According to M06-2X, BaSrAg4Sn2S4Se4 (P2) has a calculated band gap of 3.7 eV.